First-principles data

When hafnium substituting for aluminum at the 180-degree domain wall on (10-10) in wurtzite AlN (zigzag inversion domain boundary IDB*, +2% biaxial strain in the basal plane, charge state +1, one defect per 93 Å² of wall area) is calculated with r²SCAN+rVV10, the shortest bond of Hf (at its best place at the wall) is 2.03 Å, the Bader charge of Hf (at its best place at the wall) is 2.37 e, the shortest bond of Hf (in its preferred domain) is 2.03 Å and the Bader charge of Hf (in its preferred domain) is 2.35 e.